PBEsol gives VSiC2(11-20) surface [#160] (film 9.2 angstroms in thickness) a computed bandgap of 0.00 eV.
PBE gives MnCoPdNi5 [#123] a computed bandgap of 0.00 eV.